AlGaN₄Y₂ (space group C2/m) (uniaxial [010] strain of +1%) was studied in HSE06, where its calculated electronic band gap equals 2.18 eV.
Cs₃O₄RbRh (space group Cm) (+1.8% shear deformation between [010] and [100]) was studied in M08-HX, where its calculated electronic band gap equals 5.13 eV.
Within HSE06, Mg2Zn4Se5Te (space group Cm) (+2% biaxial strain in the (100) plane) is found to have a calculated electronic band gap of 2.03 eV.
Co₃Ti (space group R3̄m) (at the lattice parameters of WCo₃) was studied in PBEsol+DMFT, where its calculated electronic band gap equals 0.00 eV.
Within HSE06+D3(BJ), PtSe₆SnTi (space group P3̄1m) is found to have a calculated electronic band gap of 0.00 eV.
CdCo₂In₂MgNi₂ (space group P4̄m2) (under 4 GPa pressure) was studied in PBEsol+DMFT, where its calculated electronic band gap equals 0.00 eV.
Pd₅Ti₂Zr (space group I4/mmm) was studied in r²SCAN+D3(BJ), where its calculated electronic band gap equals 0.00 eV.
Within AM05, BaNi4InO7 (space group F-43m) (spins parallel) is found to have a calculated electronic band gap of 0.00 eV.